Calculated properties

AgBi₃Cu₃ in I4mm, no. 107
functional: r2SCAN+SOC
formation energy: 0.3 eV atom⁻¹